{"formula": "clean TiN(100) versus amorphous SiO₂ with a surface OH density of 4.1 per nm²", "case": "initial uptake of bis(cyclopentadienyl)dihydridomolybdenum after the inhibitor aniline (100 Pa; a layer with a one-molecule gap in each cell wherever it stays), precursor supplied at 10 Pa", "xc": "transition-state theory on optB88-vdW//r2SCAN+rVV10 (no better than guessing on published processes)", "remark": "r2SCAN+rVV10 missed its lab check on sticking probabilities; first steps on ideal surfaces, not a film's selectivity; one patch of a glass that a learned potential made; the slab has a lower form; this approach missed its lab check on selectivity; uptake on SiO2 may be too high; uptake on TiN(100) is rough", "log₁₀ of the uptake-rate ratio of TiN(100) to SiO₂ at 350 °C": -24.8}